DFT results

- fluorite cadmium(II) fluoride (No. 225): r2SCAN shifted to the HSE06 gap refractive index at long wavelengths 1.59, electronic permittivity 2.52, refractive index at 589 nm 1.60, Abbe number 66, onset of direct absorption at 1 per μm 5.98 eV, calculated onset above band gap 0.78 eV [expt.: refractive index 1.56 (at 589 nm, 298 K), electronic permittivity 2.4 (fluorite)]
- MgBr2·9H2O (C2/c): r2SCAN+rVV10 shifted to the HSE06 gap refractive index at long wavelengths 1.54, electronic permittivity 2.38, refractive index at 589 nm 1.56, birefringence at long wavelengths 0.033, birefringence at 589 nm 0.034, Abbe number 50
- YCrO4 (yttrium chromate(V)) (No. 88): r2SCAN+U shifted to the HSE06 gap refractive index at long wavelengths 2.20, electronic permittivity 4.84, refractive index at 589 nm 2.31, birefringence at long wavelengths 0.105, birefringence at 589 nm 0.128, onset of direct absorption at 1 per μm 2.61 eV
- spinel cadmium gallate: r2SCAN shifted to the HSE06 gap refractive index at long wavelengths 1.94, electronic permittivity 3.77, refractive index at 589 nm 1.99, Abbe number 26, onset of direct absorption at 1 per μm 3.51 eV, calculated onset above band gap 0.10 eV
- HfY2O5 (No. 62): r2SCAN shifted to the HSE06 gap refractive index at long wavelengths 1.95, electronic permittivity 3.79, refractive index at 589 nm 1.98, birefringence at long wavelengths 0.033, birefringence at 589 nm 0.034, Abbe number 45
- Pb2GeI6 (No. 166): r2SCAN+rVV10 shifted to the HSE06 gap refractive index at long wavelengths 2.56, electronic permittivity 6.57, refractive index at 589 nm 2.80, birefringence at long wavelengths 0.053, birefringence at 589 nm 0.084, onset of direct absorption at 1 per μm 3.02 eV
- InYTeS (No. 160): r2SCAN+rVV10 shifted to the HSE06 gap refractive index at long wavelengths 3.00, electronic permittivity 8.98, refractive index at 589 nm 3.52, birefringence at long wavelengths 0.237, birefringence at 589 nm 0.485, onset of direct absorption at 1 per μm 2.54 eV
- VTi2O4 (No. 43): r2SCAN+U shifted to the HSE06 gap refractive index at long wavelengths 2.51, electronic permittivity 6.32, refractive index at 589 nm 2.85, birefringence at long wavelengths 0.042, birefringence at 589 nm 0.217, onset of direct absorption at 1 per μm 1.59 eV